crystal & space group & functional & remark & result \\
\hline
Zr$_{4}$AgGa & I422, tetragonal & r2SCAN+SOC & doubtful: it includes the strain energy of another functional's geometry & formation energy from the elements -0.2 eV atom⁻¹ \\
ZnTe & P6$_{4}$22, hexagonal & PET-MAD-S 1.6 (machine-learned potential) & - & lowest zone-center optical phonon frequency (negative if imaginary) 54.24 cm⁻¹ \\